First-principles data

Task: estimate the HISS result for As_P in ZnFePO5 (P-1) (1 out of 4) (remark: doubtful).
Answer: calculated widest gap near the Fermi level 4.487 eV

Task: estimate the GGA-PBEsol result for the (11-20) surface of CsAgSnCl6 (P312) (10.2 Å film).
Answer: surface energy 0.19 J/m²